Computed values

Cs2AgF4 (I4/mmm), (100) surface, 11.1 Å film
functional: DFT-PBEsol
density of states within about 0.2 eV of the Fermi level: 0.432 states/eV per atom

Ba4CaZn (P4/mmm, No. 123), (101) face, t_film = 8.0 Å
functional: DFT (LDA)
density of states within about 0.2 eV of the Fermi level: 1.958 states/eV per atom

NiCu3 (R-3m), (11-20) surface, 3.7 Å film
functional: DFT-r2SCAN
remark: doubtful
density of states within about 0.2 eV of the Fermi level: 0.452 states/eV per atom
spin polarisation near the Fermi level: -47.34 %

Ag4Al3 (C2/m, No. 12)
functional: DFT-r2SCAN
density of states within about 0.2 eV of the Fermi level: 0.282 states/eV per atom

Ni2InGa2, film with its surfaces parallel to the (10-10) planes, ~11 Å thick, indexed on the ordered crystal's axes
functional: DFT-PBEsol
density of states within about 0.2 eV of the Fermi level: 0.462 states/eV per atom

RuIr3 (R-3m, No. 166), (11-20) face, t_film = 6.7 Å
functional: DFT (LDA)
density of states within about 0.2 eV of the Fermi level: 1.419 states/eV per atom

Nb3WMo2, film with its surfaces parallel to the (001) planes, thickness ≈ 14 Å, indexed as {110} in the underlying cubic cell
functional: DFT-r2SCAN
density of states within about 0.2 eV of the Fermi level: 0.812 states/eV per atom

TaIr (P4/mmm, No. 123), (110) face, t_film = 6.0 Å
functional: mBEEF
density of states within about 0.2 eV of the Fermi level: 1.152 states/eV per atom

Pd5Se4 (P21/c, No. 14), (010) face, t_film = 4.6 Å
functional: DFT-PBEsol
density of states within about 0.2 eV of the Fermi level: 0.853 states/eV per atom

PdNiCu2 (R-3m, No. 166), (10-10) face, t_film = 6.0 Å
functional: DFT-HSE06
density of states within about 0.2 eV of the Fermi level: 0.295 states/eV per atom
spin polarisation near the Fermi level: 7.16 %
largest spin moment on one atom: 1.003 μB

V2Ru (P-3m1, No. 164), (11-20) face, t_film = 8.4 Å
functional: DFT-HSE06
density of states within about 0.2 eV of the Fermi level: 0.646 states/eV per atom

ScZnIn2, film with its surfaces parallel to the (001) planes, film thickness ca. 7 Å, {0001} surface in the underlying hexagonal setting, Hg substitution at the outermost In positions
functional: HISS+SOC
density of states within about 0.2 eV of the Fermi level: 0.404 states/eV per atom

Ti3VC2N2 (Cm, No. 8), (010) face, t_film = 5.9 Å
functional: DFT-PBEsol
density of states within about 0.2 eV of the Fermi level: 0.503 states/eV per atom

ZrRh3Ge2 (P63/mmc, No. 194), (10-10) face, t_film = 7.3 Å
functional: DFT-r2SCAN
density of states within about 0.2 eV of the Fermi level: 0.619 states/eV per atom

BaMgAg2In (I-4m2), (100) surface, 9.0 Å film
functional: GAM
density of states within about 0.2 eV of the Fermi level: 0.535 states/eV per atom

SrMg2InSn (I4mm, No. 107), (100) face, t_film = 7.0 Å
functional: r²SCAN+SOC
density of states within about 0.2 eV of the Fermi level: 0.453 states/eV per atom

Mg3Ru2PtSn3 (P-62m), (10-10) surface, 19.4 Å film
functional: HSE03
remark: doubtful
density of states within about 0.2 eV of the Fermi level: 0.367 states/eV per atom

Au6CuIn2 (P42/mnm, No. 136), (001) face, t_film = 8.0 Å
functional: HISS
remark: doubtful
density of states within about 0.2 eV of the Fermi level: 0.320 states/eV per atom

Hf4AuGeN2 (P-6m2, No. 187)
functional: DFT-HSE06
density of states within about 0.2 eV of the Fermi level: 0.293 states/eV per atom

orthorhombic ruthenium diboride, (100) face, t_film = 18.5 Å
functional: GAM
density of states within about 0.2 eV of the Fermi level: 0.241 states/eV per atom

MnFeB2 (Amm2, No. 38), (010) face, t_film = 8.7 Å
functional: r²SCAN+rVV10
density of states within about 0.2 eV of the Fermi level: 0.419 states/eV per atom
spin polarisation near the Fermi level: -21.53 %
largest spin moment on one atom: 3.345 μB

RhCo2Pt (I-4m2, No. 119), (100) face, t_film = 5.5 Å
functional: DFT-r2SCAN
density of states within about 0.2 eV of the Fermi level: 0.947 states/eV per atom
largest spin moment on one atom: 2.223 μB

Mg4Pd5Au (P4/mmm, No. 123), (110) face, t_film = 6.8 Å
functional: r²SCAN+rVV10
density of states within about 0.2 eV of the Fermi level: 0.304 states/eV per atom

Ca2Pt2Pd2P3 (I-4m2, No. 119), (100) face, t_film = 8.2 Å
functional: BLYP
density of states within about 0.2 eV of the Fermi level: 0.500 states/eV per atom

RhPtNi2 (P4mm, No. 99), (110) face, t_film = 7.5 Å
functional: DFT-r2SCAN
density of states within about 0.2 eV of the Fermi level: 1.168 states/eV per atom
spin polarisation near the Fermi level: -52.86 %
largest spin moment on one atom: 1.079 μB

MgY2Au (P4/mmm), (110) surface, 7.8 Å film
functional: AM05
density of states within about 0.2 eV of the Fermi level: 1.082 states/eV per atom

Sc3PdAg2 (P4/mmm)
functional: DFT-HSE06
density of states within about 0.2 eV of the Fermi level: 0.610 states/eV per atom

FeSi-type chromium monogermanide, (001) face, t_film = 9.4 Å
functional: DFT-PBEsol
remark: doubtful
density of states within about 0.2 eV of the Fermi level: 0.782 states/eV per atom
spin polarisation near the Fermi level: 10.87 %
largest spin moment on one atom: 1.501 μB

Fe4Co4PtNi (Amm2, No. 38), (010) face, t_film = 7.2 Å
functional: BLYP
density of states within about 0.2 eV of the Fermi level: 1.124 states/eV per atom
spin polarisation near the Fermi level: -66.58 %
largest spin moment on one atom: 2.945 μB

Sc3RhAl3Sn2 (P-62m, No. 189)
functional: r²SCAN+D3(BJ)+SOC
remark: doubtful
density of states within about 0.2 eV of the Fermi level: 0.289 states/eV per atom

Sc8Te (P-62m, No. 189), (10-10) face, t_film = 14.5 Å
functional: DFT (LDA)
density of states within about 0.2 eV of the Fermi level: 1.495 states/eV per atom

ZrNbGa (P4/nmm), (100) surface, 7.6 Å film
functional: DFT-HSE06
density of states within about 0.2 eV of the Fermi level: 0.641 states/eV per atom